- Tl4PbSe3 (P4/ncc): r2SCAN+rVV10 density 9.10 g/cm³, energy above competing phases -2 meV/atom, cohesive energy 3.07 eV/atom [experiment: density = 9.05 g/cm³ (tetragonal, experimental density)]
- Y3Pt2P2 (R-3m): r2SCAN+rVV10 largest atomic moment 0.11 μB, magnetisation 0.00 T, size of the spin polarisation at Fermi level 0.0 %, lead of parallel spins over the best other order -5 meV per magnetic atom